Within ωB97M-V//ωB97X-D3(BJ), the gas-phase electron-impact dissociative ionization e + TiCl(OH)3 → Ti(OH)3⁺ + Cl + 2e (remark: not checked against measurements) is found to have a thermochemical threshold at 0 K of 11.53 eV.
the gas-phase dissociative ionization e⁻ + GeHMe2Cl → GeHMe2⁺ + Cl + 2 e⁻ was studied in ωB97M-V//ωB97X-D3(BJ) (remark: not checked against measurements), where its thermochemical threshold at 0 K equals 11.07 eV.
the gas-phase dissociative electron attachment e⁻ + MoCpH(CO)3 → MoCp(CO)3⁻ + H was studied in r2SCAN-D4//ωB97X-D3(BJ) (remark: not checked against measurements), where its thermochemical threshold at 0 K equals 0.18 eV.
the gas-phase dissociative electron attachment e⁻ + SiMeBr → SiBr + CH3⁻ was studied in B2GP-PLYP-D3(BJ)//ωB97X-D3(BJ) (remark: not checked against measurements), where its thermochemical threshold at 0 K equals 3.05 eV.
the electron-induced dipolar dissociation of gaseous S(O)H into H⁻ and SO⁺ was studied in ωB97M-V//ωB97X-D3(BJ) (remark: not checked against measurements), where its thermochemical threshold at 0 K equals 12.04 eV.
the gas-phase dissociative ionization e⁻ + SiI(NMe2)2 → SiI(NMe2) + NMe2⁺ + 2 e⁻ was studied in r2SCAN-D4//ωB97X-D3(BJ) (remark: not checked against measurements; a ground state's spin is unsure; the ion is taken intact, though it has a lower isomer), where its thermochemical threshold at 0 K equals 10.65 eV.
the electron-induced dipolar dissociation of gaseous ZrOI into O⁻ and ZrI⁺ was studied in r2SCAN-D4//ωB97X-D3(BJ) (remark: not checked against measurements), where its thermochemical threshold at 0 K equals 12.88 eV.
Within PBE0-D3(BJ)//ωB97X-D3(BJ), the reaction CuCl(OH)(g) + e⁻ → CuCl⁺(g) + OH(g) + 2e⁻ (remark: not checked against measurements) is found to have a thermochemical threshold at 0 K of 12.54 eV.
the gas-phase dissociative electron attachment e⁻ + AlH(SiMe3) → Al(SiMe3) + H⁻ was studied in PBE0-D3(BJ)//ωB97X-D3(BJ) (remark: not checked against measurements), where its thermochemical threshold at 0 K equals 1.78 eV.
the gas-phase dissociative ionization e⁻ + W(CO)2(N2) → W(CO)2⁺ + N2 + 2 e⁻ was studied in ωB97M-V//ωB97X-D3(BJ) (remark: not checked against measurements; unsure, as CCSD(T) disagrees; a ground state's spin is unsure), where its thermochemical threshold at 0 K equals 8.27 eV.
Within PBE0-D3(BJ)//ωB97X-D3(BJ), the gas-phase dissociative ionization e⁻ + InMe2(OCH2CF3) → InMe2 + OCH2CF3⁺ (rearranged) + 2 e⁻ (remark: not checked against measurements) is found to have a thermochemical threshold at 0 K of 11.45 eV.
the gas-phase dissociative ionization e⁻ + BH(OMe)2 → BH(OMe) + OCH3⁺ (rearranged) + 2 e⁻ was studied in r2SCAN-D4//ωB97X-D3(BJ) (remark: not checked against measurements), where its thermochemical threshold at 0 K equals 12.91 eV.